Formula & Space group & Theory & Result & experimental value \\
\hline
GaInHf4N2 & No. 187 & DFT-PBEsol & bulk modulus B 164 GPa & - \\
ordered Sn0.8Ge0.2Te & No. 166 & MACE-MPA-0 (machine-learned potential) & atomic volume 31.5 A^3/atom & - \\
fcc Y & - & DFT-PBEsol & bulk modulus B 42 GPa & Y (P63/mmc): bulk modulus 41.2 GPa (298 K) \\
Ga2MgGeO6 & No. 146 & r²SCAN+D3(BJ) & atomic volume 9.6 A^3/atom & - \\